Calculated properties

| compound | symmetry | system | method | remark | self-trapping energy [eV] |
|---|---|---|---|---|---|
| ZrCoBi | #216 | hole trapped by its own lattice distortion | r2SCAN | no self-trapped carrier was found | 0.00 |
| half-Heusler TaCoSn | - | self-trapped electron polaron | r2SCAN | no self-trapped carrier was found | 0.00 |